According to HSE06, the C_O–Cu_i center in monoclinic HfO2 in No. 14 (charge 0, spin 1/2, on the O site with 4 Hf at a mean 2.20 Å, about C1 symmetry, nucleus: Hf with 6 O at 2.04 to 2.31 Å and 1 C at 2.21 Å, 2.21 Å from the atom with the most spin) (remark: hardly checked against measurements for such a metal; the isotropic part lacks core polarization) has a principal ¹⁷⁷Hf hyperfine value (smallest in size) of -6.33 MHz, a principal ¹⁷⁷Hf hyperfine value (middle in size) of -9.95 MHz and a principal ¹⁷⁷Hf hyperfine value (largest in size) of -10.9 MHz.